We ran r²SCAN on KPt$_2$Ge$_5$ (space group I4/mcm, no. 140) and found that its mass density is 6.72 g/cm³, its E$_{coh}$ per atom is 4.00 eV atom⁻¹ and its Fermi-level density of states is 0.311 per eV per atom.
When Cs$_3$PbLa$_4$Ta$_5$O$_{21}$ (space group P1, no. 1) is calculated with r²SCAN, the K$_0$ is 39 GPa.
We ran r²SCAN on HgIn$_{15}$O$_{24}$ (space group P2/c, no. 13) and found that its formation enthalpy is -1.7 eV atom⁻¹.
We ran r²SCAN on MgRuGa$_2$ (space group Fm-3m, no. 225) and found that its mass density is 7.43 g/cm³, its E$_{coh}$ per atom is 3.57 eV atom⁻¹ and its Fermi-level density of states is 0.558 per eV per atom.
We ran r²SCAN on the (111) surface of Rh$_2$Th$_2$O$_7$ (space group Fd-3m, no. 227) (remark: may be polar) and found that its E$_{surf}$ is 0.9 J m-2.
We ran r²SCAN on NiFe$_2$AsTe$_2$ (space group P2$_1$/m, no. 11) and found that its V/N is 23 Å³ per atom.
When CsMo$_4$N$_5$ (space group P4/mmm, no. 123) is calculated with r²SCAN, the mass density is 6.49 g/cm³, the energy above the convex hull of competing phases is 345 meV atom⁻¹, the E$_{coh}$ per atom is 4.94 eV atom⁻¹ and the Fermi-level density of states is 0.38 per eV per atom.
We ran r²SCAN on SrCaU2O8 (space group P2/m) and found that its V/N is 13 Å³ per atom.
When Zr$_2$Ag$_2$Al (space group P4mm, no. 99) is calculated with r²SCAN, the formation enthalpy is -0.2 eV atom⁻¹.
We ran r2SCAN+rVV10 on GeTe$_3$ (space group P-3m1, no. 164) and found that its K$_0$ is 56 GPa.
We ran r2SCAN+rVV10 on BiInO$_2$(OH)$_2$ (space group Cm, no. 8) and found that its formation enthalpy is -1.3 eV atom⁻¹.
When La$_3$AsTe$_3$ (space group R3c, no. 161) is calculated with r2SCAN+rVV10, the modulus of rigidity (G) is 32 GPa and the elastic modulus (E) is 81 GPa.
When ZnGaAlGeN$_4$ (space group P2$_1$, no. 4) is calculated with r²SCAN, the net magnetization is 0.0 μB per atom.
When RbTaW$_6$S$_{14}$ (space group P-6, no. 174) is calculated with HSE, the calculated energy gap is 2.3 eV.
We ran r2SCAN+rVV10 on Li2BaGeTe4 (space group I-42m) and found that its modulus of rigidity (G) is 15 GPa and its elastic modulus (E) is 38 GPa.
We ran the study of doping limits (r2SCAN+rVV10, against HSE06's band edges) on Ga2ZrSe4 (space group P63/mmc) and found that its n-type dopability limit below the conduction-band minimum (CBM) is -1.48 eV and its p-type pinning energy relative to the VBM is -0.58 eV.
We ran r²SCAN on Hf$_2$MnCo$_3$ (space group R-3m, no. 166) and found that its mean formation energy of a set of vacancies is 2.41 eV.
We ran r²SCAN on the (221) surface of TiRe (space group Pm-3m, no. 221) and found that its E$_{surf}$ is 3.1 J m-2.
When Zr$_8$GeSi$_7$ (space group P2$_1$/m, no. 11) is calculated with r²SCAN, the K$_0$ is 147 GPa.
We ran r2SCAN+rVV10 on PbBi$_2$Sc$_2$SnO$_{12}$ (space group Cmm2, no. 35) and found that its formation enthalpy is -2.0 eV atom⁻¹.
When triclinic Tl₄Y₇UCl₂₈ (space group P1, no. 1) (gap: HSE06, wavelength: 589, thickness: 500) is calculated with r2SCAN+rVV10 with independent particles and HSE06's gap, at long wavelengths, the static refractive index in the independent-particle approximation is 1.86 and the IPA birefringence Δn(0) in the static limit is 0.042.
We ran r²SCAN on the (111) surface of Y$_5$Ir$_4$Ge$_{10}$ (space group P4/mbm, no. 127) and found that its E$_{surf}$ is 1.5 J m-2.
We ran r²SCAN on Y3InAs2Te2 (space group P63/mmc) and found that its formation enthalpy is -1.5 eV atom⁻¹.
We ran r2SCAN+D4 on Cd$_2$FeRu(P$_2$O$_7$)$_2$ (space group P-1, no. 2) and found that its modulus of rigidity (G) is 38 GPa and its elastic modulus (E) is 100 GPa.
We ran r²SCAN on Cu$_3$Sb (space group P4/nmm, no. 129) and found that its K$_0$ is 38 GPa.
We ran r2SCAN+rVV10 on the (001) surface of Sr5Y2O8 (space group Cmcm) and found that its E$_{surf}$ is 1.1 J m-2.
We ran r²SCAN on the (0001) surface of NaTi$_2$TaN$_4$ (space group P6$_3$/mmc, no. 194) and found that its workfunction is 2.6 eV.
We ran r²SCAN on the (10-12) surface of Fe$_2$Co$_3$Si (space group P-3m1, no. 164) and found that its workfunction is 4.9 eV.
We ran r²SCAN on Mo$_{24}$N$_{13}$ (space group Pm, no. 6) and found that its net magnetization is 0.0 μB per atom.
When BaLaYSiO3N2 (space group Fmmm) is calculated with HSE, the calculated smallest direct band-gap energy E$_g$,dir is 2.97 eV and the calculated band gap with SOC is 2.78 eV.
When Mg2Al2GeTe3 (space group P21) is calculated with derived from a search for surface states (r2SCAN) (remark: may differ on a face or cut of like energy), the surface-to-bulk band gap ratio (semilocal DFT) is 100 %.
When Ac$_2$Ir$_2$O$_7$ (space group Fd-3m, no. 227) is calculated with r²SCAN (remark: the magnetic order is undecided), the maximum local moment m$_{max}$ is 0.35 μB, the volume magnetization μ$_{0M}$ is 0.00 T, the spin polarization ratio at the Fermi energy (absolute value) is 0.00 % and the energy gain of the FM state over the most stable alternative spin configuration is -2 meV per magnetic atom.